Crystal  Symmetry  System  Method  Remark  Result
NiV9O15  P-1  Vac(O)⁰  r2SCAN meta-GGA  -  change in total cell magnetization due to one vacancy 2 μB
CaGe2O5  Pbca  -  r2SCAN meta-GGA  -  mean specific surface energy of the Wulff polyhedron 0.66 J m-2; surface area fraction of the dominant form on the equilibrium crystal shape 58 %; particle flatness (Wulff model) 2.56; elongation of the Wulff polyhedron 1.17; sphericity of the Wulff shape 0.75; formation energy E_f of 5 nm NPs -2.133 eV per atom
C15 ScAl2  Fd-3m  -  r2SCAN meta-GGA  -  total magnetic moment per atom 0.00 μB/atom
La2Mg17O20  Cmcm  -  r²SCAN+U  -  volume per atom 10.6 Å3/atom
Li3VSe4  I-42m  (103) facet  r2SCAN meta-GGA  may be polar  specific surface energy 0.24 J m-2
ZrVZn4  P63mc  (20-21) facet  r2SCAN meta-GGA  -  specific surface energy 1.72 J m-2
Fe3ZnC  R-3m  (02-21) surface  r2SCAN meta-GGA  -  specific surface energy 2.40 J m-2
NiTcSi14N32  P-1  -  r2SCAN meta-GGA  -  volume per atom 7.5 Å3/atom
Ti3Cr2Si3  P63/mcm  -  r2SCAN meta-GGA  -  ρ_calc 5.04 g/cm³; energy relative to competing phases -13 meV atom⁻¹; crystal binding energy relative to isolated atoms 5.00 eV per atom; density of states at the Fermi energy 0.58 per eV per atom
Rh3Ir3GeAs3  P-6m2  -  r2SCAN meta-GGA  -  formation energy -0.30 eV per atom
BaNi5Ga3  Pmma  -  r2SCAN meta-GGA  -  total magnetic moment per atom 0.00 μB/atom
SrBi4ZnO12  P21/m  -  r²SCAN+rVV10  -  modulus of rigidity (G) 34 GPa; Young's modulus (Y) 90 GPa